Computed values

According to r2SCAN+U, Zn$_{2}$Ti$_{2}$O$_{5}$ in P2$_{1}$/m, #11 (remark: the magnetic order is undecided) has a magnetic moment of 0.22 μB/atom.